DFT results

1. tetragonal CaAg$_{2}$Si$_{2}$ [I4/mmm, #139], O$_{\mathrm{i}}^{0}$ center, 25-atom cell: TASK DOS near E$_{F}$ (about ±0.4 eV) 0.264 states/eV per atom